{"formula": "NiPtF6", "sg": "No. 148", "case": "neutral copper interstitial defect (Cu_i), supercell size: 32 atoms, reference: pure elements", "xc": "BLYP", "remark": "doubtful: it includes the strain energy of another functional's geometry", "formation energy [eV]": 2.06}